Relaxed structures from a DFT study of one Cd atom on free-standing monolayer 1T-TiS2 with one S vacancy in the upper face

They can include metastable forms and reference structures, such as a clean host or a free molecule. Learned potentials proposed many of the starting structures, and made any amorphous part.

A slab (CdS31Ti16, net moment 1.1 μB), relaxed in r2SCAN+rVV10:
48
Lattice="13.645 0 0 -6.8225 11.8169 0 0 0 17" pbc="T T F"
S 3.536 2.033 6.844
S 10.12 2.034 6.842
S 6.83 7.737 6.843
S 0 1.946 6.917
S -1.722 4.931 6.938
S 1.722 4.936 6.936
S -3.415 7.858 6.937
S 0 7.878 6.922
S 3.409 7.857 6.936
S -1.692 10.846 6.937
S 1.691 10.843 6.938
S 5.139 10.844 6.917
S -5.151 10.852 6.932
S 6.829 1.981 6.977
S 5.145 4.907 6.965
S 8.52 4.91 6.976
Ti 1.911 1.125 8.107
Ti 11.739 1.102 8.092
Ti 6.806 9.598 8.108
Ti 0.005 3.962 8.307
Ti -1.692 6.91 8.335
Ti 1.691 6.902 8.348
Ti -3.412 9.846 8.295
Ti -0.006 9.826 8.334
Ti 3.398 9.834 8.304
Ti 5.173 0.979 8.388
Ti 8.472 0.969 8.39
Ti 6.826 3.937 8.448
Ti 3.442 4.008 8.382
Ti 10.221 3.997 8.39
Ti 5.073 6.832 8.381
Ti 8.56 6.843 8.388
S 3.335 0.025 9.699
S 10.305 0.024 9.697
S 1.675 2.887 9.707
S 11.955 2.881 9.697
S -1.73 8.877 9.745
S 1.712 8.88 9.749
S 5.159 8.923 9.707
S 8.47 8.916 9.7
S 5.1 2.949 9.8
S 8.539 2.948 9.8
S -3.4 5.921 9.801
S -0.011 5.896 9.75
S 3.376 5.93 9.804
S 6.819 5.925 9.8
S -0.006 11.802 9.8
Cd 0 0 10.158

A slab (CdS31Ti16), relaxed in r2SCAN+rVV10:
48
Lattice="13.645 0 0 -6.8225 11.8169 0 0 0 17" pbc="T T F"
S 3.533 2.044 6.84
S 10.12 2.044 6.84
S 6.827 7.746 6.846
S 0.001 1.933 6.931
S -1.725 4.929 6.937
S 1.723 4.935 6.935
S -3.417 7.864 6.943
S 0 7.881 6.93
S 3.408 7.862 6.941
S -1.689 10.842 6.939
S 1.686 10.837 6.939
S 5.132 10.843 6.916
S -5.146 10.853 6.933
S 6.828 2.003 6.958
S 5.142 4.918 6.965
S 8.52 4.925 6.974
Ti 1.935 1.113 8.121
Ti 11.716 1.088 8.105
Ti 6.805 9.612 8.103
Ti 0.004 3.935 8.29
Ti -1.682 6.909 8.328
Ti 1.688 6.898 8.343
Ti 3.387 9.841 8.32
Ti -3.406 9.855 8.307
Ti 5.194 0.985 8.378
Ti 8.453 0.975 8.38
Ti 6.821 3.934 8.439
Ti 3.445 3.997 8.373
Ti 10.212 3.988 8.382
Ti 5.071 6.843 8.384
Ti 8.563 6.851 8.393
Ti -0.006 9.845 8.354
S 3.339 0.016 9.712
S 10.304 0.015 9.708
S 1.681 2.891 9.705
S 11.951 2.883 9.695
S -0.009 5.89 9.741
S -1.729 8.866 9.748
S 5.164 8.919 9.705
S 8.466 8.914 9.699
S 8.538 2.948 9.795
S 5.105 2.953 9.799
S -3.399 5.915 9.791
S 3.38 5.922 9.797
S 6.818 5.926 9.795
S 1.715 8.869 9.755
S -0.005 11.784 9.809
Cd 0.002 0.007 10.16

A slab (CdS31Ti16, net moment 2 μB), relaxed in r2SCAN+rVV10:
48
Lattice="13.645 0 0 -6.8225 11.8169 0 0 0 17" pbc="T T F"
Cd 6.812 11.812 6.142
S 3.54 2.047 7.881
S 10.089 2.047 7.878
S 6.815 7.719 7.879
S -0.008 1.919 8.044
S 6.814 1.993 7.983
S -1.718 4.934 7.983
S 1.705 4.932 7.985
S 5.129 4.911 7.985
S 8.498 4.91 7.981
S -3.41 7.866 7.987
S -0.007 7.876 7.976
S 3.399 7.867 7.985
S -1.7 10.828 7.988
S 1.685 10.829 7.984
S -5.167 10.857 8.046
S 5.154 10.858 8.047
Ti 2.006 1.157 9.216
Ti 11.624 1.162 9.214
Ti 6.819 9.492 9.216
Ti 5.211 0.985 9.433
Ti 8.42 0.985 9.429
Ti -0.011 3.988 9.402
Ti 3.455 4.021 9.431
Ti 10.174 4.025 9.427
Ti 5.062 6.807 9.431
Ti 8.57 6.803 9.431
Ti -1.712 6.89 9.371
Ti 1.692 6.894 9.361
Ti -3.37 9.818 9.408
Ti -0.007 9.844 9.373
Ti 3.355 9.822 9.402
Ti 6.818 3.936 9.46
S 3.353 0.02 10.759
S 10.276 0.021 10.756
S 1.692 2.9 10.755
S 11.937 2.9 10.756
S 5.111 2.955 10.837
S 8.518 2.955 10.837
S -0.006 5.906 10.802
S 6.814 5.905 10.837
S -1.714 8.861 10.806
S 1.7 8.86 10.803
S 5.153 8.894 10.754
S 8.476 8.894 10.758
S -3.379 5.929 10.856
S 3.367 5.928 10.853
S -0.007 11.77 10.858

A slab (CdS31Ti16), relaxed in r2SCAN+rVV10:
48
Lattice="13.645 0 0 -6.8225 11.8169 0 0 0 17" pbc="T T F"
Cd 13.641 0.003 6.144
S 10.094 2.05 7.877
S 3.547 2.05 7.879
S 6.82 7.72 7.879
S -0.002 1.918 8.047
S 6.819 1.996 7.981
S -1.713 4.937 7.983
S 1.711 4.934 7.985
S 5.134 4.914 7.985
S 8.504 4.913 7.982
S -3.406 7.869 7.987
S -0.002 7.879 7.976
S 3.405 7.868 7.985
S -1.695 10.832 7.987
S 1.69 10.832 7.983
S -5.163 10.858 8.046
S 5.16 10.86 8.046
Ti 2.013 1.161 9.215
Ti 11.627 1.165 9.216
Ti 6.823 9.493 9.215
Ti 5.216 0.988 9.432
Ti 8.425 0.989 9.428
Ti -0.005 3.993 9.401
Ti 3.46 4.024 9.431
Ti 10.18 4.027 9.427
Ti 5.068 6.808 9.431
Ti 8.575 6.805 9.432
Ti -1.705 6.895 9.373
Ti 1.698 6.897 9.362
Ti -3.366 9.82 9.407
Ti -0.001 9.849 9.373
Ti 3.361 9.824 9.401
Ti 6.823 3.938 9.458
S 3.358 0.023 10.758
S 10.281 0.022 10.756
S 1.697 2.901 10.754
S 11.943 2.902 10.756
S 5.116 2.958 10.837
S 8.523 2.957 10.836
S 0 5.908 10.802
S 6.819 5.907 10.837
S -1.709 8.865 10.806
S 1.706 8.864 10.802
S 5.158 8.896 10.754
S 8.481 8.897 10.758
S -3.374 5.932 10.856
S 3.373 5.931 10.853
S -0.002 11.773 10.856

A slab (CdS31Ti16, net moment 2 μB), relaxed in r2SCAN+rVV10:
48
Lattice="13.645 0 0 -6.8225 11.8169 0 0 0 17" pbc="T T F"
S -4.65 11.017 6.785
S 4.641 11.02 6.78
S 3.645 2.15 7.001
S 9.995 2.152 6.999
S -0.002 1.838 7.095
S -1.709 4.93 7.117
S 1.705 4.928 7.115
S -3.37 7.914 7.136
S -0.003 7.927 7.094
S 3.367 7.915 7.134
Cd 6.817 10.16 7.074
S -1.577 10.936 7.134
S 1.571 10.936 7.132
S 6.82 2.122 7.212
S 5.149 4.966 7.295
S 8.489 4.967 7.296
S 6.821 7.775 7.635
Ti 2.051 1.152 8.175
Ti 11.589 1.155 8.173
Ti -0.003 3.856 8.464
Ti -1.574 6.879 8.536
Ti 1.569 6.878 8.532
Ti -3.225 9.947 8.458
Ti 3.223 9.951 8.454
Ti 5.234 1.062 8.644
Ti 8.408 1.063 8.643
Ti 3.391 4.022 8.599
Ti 10.248 4.023 8.6
Ti 4.733 6.843 8.636
Ti 8.908 6.841 8.639
Ti 0.001 9.871 8.6
Ti 6.822 3.945 8.772
S 3.325 0.071 9.84
S 10.319 0.072 9.839
S 1.675 2.833 9.84
S 11.966 2.834 9.841
Ti 6.82 8.209 9.912
S -1.656 8.884 9.943
S 1.652 8.883 9.941
S -0.002 5.824 9.969
S 6.82 0.003 10.067
S 5.083 2.984 10.076
S 8.557 2.983 10.078
S -3.238 5.868 10.097
S 3.235 5.868 10.094
S -4.754 8.938 10.147
S 4.748 8.937 10.146
S 6.82 5.973 10.22

A slab (CdS31Ti16, net moment 2 μB), relaxed in r2SCAN+rVV10:
48
Lattice="13.645 0 0 -6.8225 11.8169 0 0 0 17" pbc="T T F"
S -0.401 2.288 6.78
S -5.044 10.336 6.785
S 9.955 2.086 6.998
S 6.783 7.586 7
Cd 1.427 0.831 7.093
S 1.65 4.944 7.135
S -1.863 4.989 7.133
S -3.437 7.717 7.135
S -0.045 7.856 7.095
S 3.405 7.877 7.115
S -1.717 10.779 7.137
S 1.698 10.833 7.116
S 5.227 10.899 7.093
S 8.395 4.851 7.211
S 6.765 1.982 7.295
S 5.096 4.875 7.295
S 3.498 2.022 7.636
Ti 11.616 1.203 8.172
Ti 6.849 9.466 8.173
Ti -0.184 4.051 8.456
Ti 1.65 7.02 8.532
Ti -3.406 9.637 8.46
Ti 0.077 9.741 8.535
Ti 3.48 9.893 8.464
Ti 5.352 0.683 8.64
Ti 8.462 0.931 8.6
Ti 10.105 4.005 8.643
Ti 3.263 4.297 8.636
Ti 8.519 6.754 8.644
Ti -1.727 6.882 8.6
Ti 5.034 6.87 8.599
Ti 6.816 3.937 8.771
S 10.35 0.038 9.841
S 11.918 2.845 9.838
S 8.421 8.903 9.84
S 5.205 8.95 9.84
Ti 3.123 1.807 9.912
S -0.046 5.946 9.941
S -1.7 8.81 9.944
S 1.777 8.907 9.969
S 8.516 2.915 10.078
S 1.456 3.236 10.148
S 6.779 5.923 10.076
S 10.228 5.91 10.066
S 3.357 6.082 10.094
S 0.122 11.688 10.098
S 5.059 2.925 10.22
S -3.296 11.466 10.15

A slab (S31Ti16), relaxed in r2SCAN+rVV10:
47
Lattice="13.645 0 0 -6.8225 11.8169 0 0 0 17" pbc="T T F"
S 3.555 2.055 7.004
S 10.096 2.057 7
S 6.828 7.719 7.004
S 6.827 2.006 7.131
S -1.719 4.929 7.133
S 1.715 4.936 7.127
S 5.145 4.917 7.137
S -3.415 7.866 7.137
S 0.001 7.88 7.125
S 3.398 7.861 7.13
S -1.689 10.833 7.13
S 1.681 10.828 7.127
S 5.145 10.85 7.124
S 0.003 1.901 7.166
S 8.525 4.927 7.155
S -5.171 10.869 7.164
Ti 1.995 1.147 8.301
Ti 11.657 1.114 8.268
Ti 6.798 9.546 8.268
Ti 0.01 3.917 8.498
Ti -1.675 6.914 8.511
Ti 1.688 6.896 8.54
Ti -3.418 9.873 8.508
Ti 3.4 9.851 8.515
Ti 5.213 0.988 8.562
Ti 8.436 0.973 8.56
Ti 6.823 3.937 8.622
Ti 3.454 4.017 8.561
Ti 10.21 4.005 8.579
Ti 5.058 6.828 8.565
Ti 8.576 6.843 8.587
Ti -0.005 9.845 8.555
S 3.348 0.037 9.889
S 10.304 0.035 9.876
S 1.705 2.887 9.882
S 11.924 2.868 9.862
S -0.011 5.887 9.935
S -1.734 8.865 9.941
S 1.721 8.871 9.945
S 5.182 8.909 9.872
S 8.442 8.899 9.865
S 8.533 2.95 9.977
S 5.114 2.957 9.98
S -3.403 5.915 9.986
S 3.381 5.924 9.994
S 6.817 5.92 9.975
S -0.006 11.782 10
